crystal  space group  case  theory  remark  enthalpy of formation [eV per atom]
AgCu3In  P-1  -  LDA  doubtful: it includes the strain energy of another functional's geometry  0.03
Zr$_{4}$PtGa  No. 124  -  AM05  doubtful: it includes the strain energy of another functional's geometry  -0.62
BaSbAs  No. 156  -  PET-OMAD-S (machine-learned potential)  doubtful  -0.71
Sr4NiS6  R-3c  -  LDA  doubtful: it includes the strain energy of another functional's geometry  -1.79
Ag2Ga2SSe3  P1  -  r2SCAN  -  -0.42
LaPd$_{7}$As$_{2}$  No. 139  -  N12  doubtful: it includes the strain energy of another functional's geometry  -0.56
Rb$_{2}$CdSbH  No. 11  -  r2SCAN  -  -0.42
yttrium triiodide  No. 148  2D sheet, 1-layer slab  LDA  doubtful: it includes the strain energy of another functional's geometry  -1.76
Zr$_{2}$Ta$_{2}$MoC$_{5}$  No. 44  -  r2SCAN  -  -0.71
B$_{3}$Si  No. 74  -  HSE06  -  -0.04
Ta$_{2}$Nb$_{2}$Ru  No. 139  -  LDA  doubtful: it includes the strain energy of another functional's geometry  -0.19
Ba$_{4}$Mg$_{3}$  No. 139  -  MACE-MPA-0 (machine-learned potential)  -  0.00
Zn5NiSe8  F-43m  -  r2SCAN  -  -0.33
Pd7InGe2  I4/mmm  -  rev-vdW-DF2  doubtful: it includes the strain energy of another functional's geometry  -0.40
Sn$_{3}$GeS$_{4}$Se$_{4}$  No. 6  -  r2SCAN+D3(BJ)  -  -0.44
Ba3As2Sb  P-62m  -  BEEF-vdW  -  -1.07
Zr4NiAg  P4/mcc  -  PBEsol  -  -0.18
Heusler ThAu$_{2}$In  -  -  r2SCAN  -  -0.70
Ba$_{3}$Sr$_{3}$Mg$_{3}$Zn$_{2}$HgN$_{3}$  No. 47  -  BEEF-vdW  -  -0.36
Y6Co3Pd2AuC3  C2/m  -  r2SCAN  -  -0.62
FeNi$_{2}$O$_{4}$  No. 227  -  r2SCAN  doubtful: two programs disagree under PBEsol  -1.28
Ag2CdSiSeTe3  P1  -  HSE06  -  -0.32
NaAgTa2N4  I-4  -  PET-OMAD-S (machine-learned potential)  -  -0.71
Sr$_{2}$Al$_{3}$  No. 63  -  HSE06  -  -0.22
PbCd$_{2}$HgSe$_{4}$  No. 121  -  PBEsol  -  -0.38
BaSrZr2O6  Imm2  -  vdW-DF-cx  -  -3.59
TaFeCo2As2  Pmc21  -  PBEsol  -  -0.33
MgZn$_{2}$HgSeTe$_{3}$  No. 6  -  MACE-MPA-0 (machine-learned potential)  -  -0.57
Zr$_{2}$ScIr$_{6}$Co$_{3}$  No. 12  -  r2SCAN  -  -0.54
ScNiSn  No. 189  -  PBEsol  -  -0.70
LaAlGe2  P-3m1  -  PBEsol  -  -0.59
TiAlCu3  R3m  -  PBEsol  -  -0.15